r²SCAN+rVV10 shifted to the HSE06 gap gives Pb2InI5 (#140) a n⊥c (λ = 589 nm) of 3.04 and an index of refraction for c-polarized light (589 nm) of 2.96. As measured, MgSb2O4 (P42/mbc) has a density of 5.09 g/cm³. DFT-r2SCAN gives MgSb2O4 (P42/mbc) a shear modulus G of 24.3 GPa, an elastic modulus (E) of 64.0 GPa, a transverse contraction ratio of 0.31, a density ρ of 5.11 g/cm³, a bulk modulus B of 56.4 GPa and a universal anisotropy index A^U of 4.4. r²SCAN with spin–orbit coupling gives Sr3MgSi2O8 (#15) a magnitude of the valence-band spin splitting of 0.00 meV, a linear-in-k valence-band spin-splitting parameter of 0.00 eV Å, a magnitude of the conduction-band spin splitting of 0.00 meV and a k-linear conduction-band spin-splitting coefficient of 0.00 eV Å. r²SCAN shifted to the HSE06 gap with spin–orbit coupling predicts that BiB3S6 (#1) has a calculated energy difference ΔE (absorption onset minus band gap) of 0.31 eV, an absorption threshold for vertical transitions at α = 10 μm⁻¹ of 2.08 eV, an α_dir(589 nm) of 11 per μm and a photovoltaic efficiency limit of a 0.5 μm film from direct optical transitions of 22.0 %. r²SCAN+rVV10 predicts that ordered Rb2.5Li0.5Bi (#194) has a hull distance of 18 meV/atom, an E_coh of 1.85 eV per atom, a density ρ of 3.78 g/cm³ and a DFT+SOC formation energy of -0.488 eV per atom. DFT-r2SCAN gives Sc2NiSi (Amm2) a mean atomic volume of 17.4 A^3/atom. r²SCAN+rVV10 gives C15H13N5O (#2) a shortest C–H distance of 1.07 angstrom, a shortest C–C distance of 1.20 angstrom, a shortest C–O distance of 1.22 angstrom and a shortest C–N distance of 1.29 angstrom. DFT-r2SCAN gives La2ScPd3Ga4 (P-4m2) an electron occupation of the 5d subshell per lanthanum atom of 2.0, a La 5d-band center vs. EF (occupied states) of -2.14 eV, an electron occupation of the 4f subshell per lanthanum atom of 0.1, a La 4f-band center vs. EF (occupied states) of -1.53 eV, an electron occupation of the 3d subshell per scandium atom of 1.7 and a Sc 3d-band center vs. EF (occupied states) of -1.49 eV. r²SCAN+rVV10 shifted to the HSE06 gap gives Sb2XeF14 (#2) an absorption threshold for vertical transitions at α = 1 μm⁻¹ of 4.53 eV, a calculated energy difference ΔE (absorption onset minus band gap) of 0.08 eV, an absorption threshold for vertical transitions at α = 10 μm⁻¹ of 5.83 eV, an α_dir(589 nm) of 0.00 per μm and a photovoltaic efficiency limit of a 0.5 μm film from direct optical transitions of 0.0 %. DFT-r2SCAN predicts that Ti5PtSb2 (#140) (remark: metallic, and in good metals electrons carry most of the heat) has a B/G ratio of 2.02, a longitudinal elastic wave velocity (vl) of 5.31 km s⁻¹, a shear sound velocity of 2.90 km s⁻¹, an average speed of sound of 3.23 km s⁻¹, a θ_Debye of 368 K and a minimum lattice contribution to the thermal conductivity of 0.90 W/m·K. DFT-r2SCAN gives Mg2TaNbN4 (#10) an electron occupation of the 5d subshell per tantalum atom of 3.0, a Ta 5d-band center vs. EF (occupied states) of -5.08 eV, an electron occupation of the 4d subshell per niobium atom of 3.3, a Nb 4d-band center vs. EF (occupied states) of -4.52 eV, an electron occupation of the 2p subshell per nitrogen atom of 4.4 and a N 2p-band center vs. EF (occupied states) of -4.89 eV. DFT-r2SCAN gives CsSrVO4 (#11) a Cs-site Vzz of 4.69 ×10²¹ V/m², a quadrupole asymmetry parameter for cesium of 0.68, a Cs quadrupolar coupling magnitude of 0.389 MHz, a highest zero-field quadrupole resonance frequency of the Cs nuclei of 0.079 MHz, a Sr-site Vzz of 4.21 ×10²¹ V/m² and a quadrupole asymmetry parameter for strontium of 0.41.